Calculated properties

| formula | space group | system | method | remark | result |
|---|---|---|---|---|---|
| tetragonal NbPd | P4/mmm | (110) surface plane, 5.9 Å film | BLYP | doubtful: it includes the strain energy of another functional's geometry | surface energy σ 1.5 J/m² |
| InAlP2 | Pmm2 | neutral P vacancy (site 5 of 6), 24-atom cell, from the pure elements | DFT-PBEsol | - | defect formation energy 3.0 eV |
| tetragonal Co2HfSi2 | I4/mmm | Ag_Co, 1 in 10 | MACE-MPA-0 (machine-learned potential) | - | substitution energy 2.3 eV |
| monoclinic arsenic(II) sulfide (AsS) | C2/m | Br_S, 1 in 24 | vdW-DF2 | doubtful: it includes the strain energy of another functional's geometry | substitution energy 0.6 eV |
| tetragonal LaRu2Ge2 | I4/mmm | (100) surface plane, 4.3 Å film | HSE12s | - | WF 4.2 eV |
| cubic Ba2ZnSn | Fm-3m | (110) surface plane, 11.6 Å film | DFT-HSE06 | - | ionisation energy 2.5 eV |
| monoclinic LaBiO2Se | P21/m | (010) surface plane, 6.1 Å film | DFT-HSE06 | - | mean nearest-neighbour (NN) spacing 2.338 Å; distance between the top and bottom atomic planes of the slab 4.065 Å; shortest nearest-neighbor distance 2.143 Å |
| rhombohedral K3Na3AsP2H3 | R3 | - | DFT-PBEsol | - | average volume per atom 23 Å3/atom |
| rhombohedral NiSnSb | R-3m | - | DFT-PBEsol | - | compression modulus 96 GPa |
| HfPtS4 | P-3m1 | neutral S vacancy (next to 3 Hf), 24-atom cell, from the pure elements | DFT-r2SCAN | doubtful: it includes the strain energy of another functional's geometry | defect formation energy 4.2 eV |
| A15 V3Sb | - | Pb_Sb, 1 in 8 | PET-OMAD-S (machine-learned potential) | - | substitution energy 1.9 eV |
| monoclinic MgSn2ZnO4 | Pm | v_O× (site 1 of 4), 32-atom cell | RS-DDH | - | calculated width of the largest electronic gap close to E_F 1.686 eV; calculated electronic gap between occupied and empty levels 1.686 eV |